We ran WC on Ti6BSi2 (space group P-62m) and found that its DOS near E_F (about ±0.2 eV) is 0.660 states/eV per atom.
When GeSnO3 (space group Amm2) is calculated with MACE-MPA-0 (machine-learned potential) (remark: without LO-TO splitting), the highest phonon wavenumber at q = 0 (without LO–TO splitting) is 670 cm^-1.
When ordered Hf0.5Zr0.25Ti0.25N (space group Pmm2, No. 25) is calculated with DFT-PBEsol (remark: doubtful: it includes the strain energy of another functional's geometry), the ΔE_f is -1.92 eV atom⁻¹.
When AlB5N6 (space group P-6m2, No. 187) is calculated with DFT-HSE06, the calculated direct gap E_g,dir is 5.129 eV.